Computed values

[DFT (r2SCAN)] H interstitial in low-density amorphous InGaZnO₄ (4.75 g/cm³), 168-atom cell, configuration 1, Fermi energy at the conduction band edge, ½H₂ reference (remark: a learned potential made the glass; not checked against measurements; includes a lasting rearrangement of the glass): formation energy E_f at the most favorable site for OH with two neighboring trapped electrons at charge -1 = -0.13 eV
[rev-vdW-DF2//r2SCAN+rVV10] HfCl4 adsorbed on chlorinated monoclinic HfO2(-111), with 2.3 terminal Cl and 6.9 bridging Cl per nm², coverage 0.76 per nm², intact (remark: not checked against measurements): adsorption energy, negative when adsorption is favourable = -0.44 eV
[DFT (r2SCAN)] Sb_Zr in a-Zr₆₁Ni₃₉, averaged over sites (remark: a learned potential made the glass): local moment on the Sb atom = 0.0 μB, d_min(Sb–X), X = any neighbouring atom = 2.56 Å
[r2SCAN + Landauer transport] the asymmetric 38.8° grain boundary (-8 -11 10)/(16 -5 -2) (Σ95) in fcc Rh (remark: this method missed its lab check; a lower structure may exist): resistance–area product (RA) = 0.445 fΩ m², mean electron reflectance with the (8̄ 1̄1 10) grain as the incident side = 49.0 %, mean electron reflectance with the (16 5̄ 2̄) grain as the incident side = 51.9 %, Landauer conductance per unit area = 1.134 ×10¹⁵ S/m²
[r2SCAN+rVV10 on rev-vdW-DF2 geometries] pristine Cu(111), ordered monolayer of the amine C18H39N (R-NH2 → RNH2*, R = octadecyl), packing density 4.55 molecules/nm², 1 per supercell (remark: not checked against measurements): SAM formation energy per molecule vs the unfunctionalized surface and gas-phase precursor (negative if exothermic) = -2.18 eV, work function of the unfunctionalized surface = 4.96 eV
[r2SCAN ΔSCF on r2SCAN+rVV10 geometries] α-cristobalite SiO2(101) with 4.9 Si-CH3 per nm², surface Si atom (bonded to 3 O, and to N of the adsorbate; 2.1 Å below the adsorbate-free surface's top heavy atom) beside reacted Sn(NMe2)4 (split into C7H21N3Sn (with CH3 from the slab, with no bond to the surface) and C2H6N (on Si)), coverage 0.61 per nm² (remark: its lab check passed, but had no case like this; other products may be lower): Si 2p3/2 binding energy (referenced to the vacuum level of the adsorbate-free surface, calibrated to one measured line) = 107.03 eV, XPS chemical shift of Si 2p3/2 from the substrate component = -0.43 eV, Si 2p3/2 initial-state shift vs. the substrate line = -0.28 eV, final-state contribution to the Si 2p3/2 core-level shift relative to the substrate peak = -0.15 eV
[B3LYP-D4/C-PCM] the first transition state in the aqueous cleavage of the Si-O bond of SiH(OH)2-OSiH3 (a cluster model of hydrogen silsesquioxane) by HF2⁻, 3 further explicit waters, etchant at 1 mol/L, associative path; at this point: Si-F forms: Si–O distance to the leaving group = 1.693 Å, modulus of the imaginary frequency ωi = 97 1/cm, Si···F distance for the bond being formed = 2.131 Å, attack angle relative to the bond to the leaving group = 176 degrees
[rev-vdW-DF2//r2SCAN+rVV10] bare bixbyite Y2O3(111), reaction Y* + 3 HCl(g) + pyridine(g) → Y vacancy holding 3 H + YCl3(py)(g) (py = pyridine) at a top Y atom (originally bonded to 5 O), 1.94 nm² cell (remark: not checked against measurements): energy change of the overall reaction per etched atom = -1.68 eV